Computed values

r2SCAN+rVV10 predicts that Zn and Ti co-doped wurtzite AlN (16.7% and 16.7% of cation sites, respectively) ((0001)-oriented film at 0% biaxial strain, single Al32Zn8Ti8N48 special quasirandom structure) has an effective coordination number (ECN) of N of 3.9 and an average bond length l_av of N of 1.911 angstrom. r2SCAN+rVV10 gives B3-type GaN with cation-site occupancies of 16.7% Zn and 8.33% Ta (unstressed, disorder represented by a single Ga36Zn8Ta4N48 quasirandom cell) an effective coordination number (ECN) of N of 3.9 and an average bond length l_av of N of 1.957 angstrom. r2SCAN+rVV10 gives zb-Al0.67Sc0.33N:In with In on 2.08% of cation sites (unstressed, disorder represented by a single Al31Sc16InN48 quasirandom cell) an effective coordination number (ECN) of N of 3.8 and an average bond length l_av of N of 1.954 angstrom. r2SCAN+rVV10 predicts that (Mg, Mo) co-doped layered hexagonal AlN with 12.5% Mg and 4.17% Mo on the cation sites, layers held flat (unstressed, disorder represented by a single Al40Mg6Mo2N48 quasirandom cell) has an effective coordination number (ECN) of N of 4.5 and an average bond length l_av of N of 1.957 angstrom. r2SCAN+rVV10 predicts that GaN in the NaCl (B1) structure containing 16.7% magnesium and 16.7% silicon on the metal sites (unstressed, disorder represented by a single Ga32Mg8Si8N48 quasirandom cell) has an effective coordination number (ECN) of N of 5.5 and an average bond length l_av of N of 2.059 angstrom. r2SCAN+rVV10 gives zinc blende GaN with Zn on 25% of the cation sites and Ti on 25% of the cation sites (stress-free, one quasi-random Ga24Zn12Ti12N48 cell) an effective coordination number (ECN) of N of 3.9 and an average bond length l_av of N of 1.955 angstrom. r2SCAN+rVV10 predicts that Mg and Ti co-doped wurtzite AlN (16.7% and 16.7% of cation sites, respectively) ((0001)-oriented film at -3% biaxial strain, single Al32Mg8Ti8N48 special quasirandom structure) has an effective coordination number (ECN) of N of 3.9 and an average bond length l_av of N of 1.892 angstrom. r2SCAN+rVV10 gives Ca and Si co-doped wurtzite AlN (8.33% and 8.33% of cation sites, respectively) ((0001)-oriented film at -1% biaxial strain, single Al40Ca4Si4N48 special quasirandom structure) an effective coordination number (ECN) of N of 3.7 and an average bond length l_av of N of 1.875 angstrom. r2SCAN+rVV10 gives zinc blende Ga0.75Sc0.25N with B on 4.17% of the cation sites (stress-free, one quasi-random Ga34Sc12B2N48 cell) an effective coordination number (ECN) of N of 3.7 and an average bond length l_av of N of 1.944 angstrom. r2SCAN+rVV10 gives Zn and Hf co-doped wurtzite GaN (16.7% and 16.7% of cation sites, respectively) (unstressed, disorder represented by a single Ga32Zn8Hf8N48 quasirandom cell) an effective coordination number (ECN) of N of 3.9 and an average bond length l_av of N of 1.979 angstrom. r2SCAN+rVV10 gives wurtzite Ga0.75Sc0.25N with Y on 12.5% of the cation sites (stress-free, one quasi-random Ga30Sc12Y6N48 cell) an effective coordination number (ECN) of N of 3.8 and an average bond length l_av of N of 2.008 angstrom. r2SCAN+rVV10 predicts that B3-type AlN with cation-site occupancies of 12.5% B and 12.5% Y (unstressed, disorder represented by a single Al36B6Y6N48 quasirandom cell) has an effective coordination number (ECN) of N of 2.9 and an average bond length l_av of N of 1.793 angstrom. r2SCAN+rVV10 predicts that sphalerite-type Al0.75Sc0.25N with Zr occupying 6.25% of the cation sublattice and compensating vacancies occupying 2.08% of it (unstressed, disorder represented by a single Al32Sc12Zr3N48 quasirandom cell) has an effective coordination number (ECN) of N of 3.8 and an average bond length l_av of N of 1.947 angstrom. r2SCAN+rVV10 gives rock salt Al0.75Sc0.25N with Zn on 8.33% of the cation sites and O on 8.33% of the anion sites (stress-free, one quasi-random Al32Sc12Zn4N44O4 cell) an effective coordination number (ECN) of N of 5.8, an average bond length l_av of N of 2.079 angstrom, an effective coordination number (ECN) of O of 5.3 and an average bond length l_av of O of 2.090 angstrom. r2SCAN+rVV10 gives Zn and Zr co-doped wurtzite GaN (4.17% and 4.17% of cation sites, respectively) (unstressed, disorder represented by a single Ga44Zn2Zr2N48 quasirandom cell) an effective coordination number (ECN) of N of 4.0 and an average bond length l_av of N of 1.953 angstrom. r2SCAN+rVV10 predicts that layered hexagonal (held flat) Al0.67Sc0.33N with Lu on 12.5% of the cation sites (stress-free, one quasi-random Al26Sc16Lu6N48 cell) has an effective coordination number (ECN) of N of 4.4 and an average bond length l_av of N of 2.049 angstrom.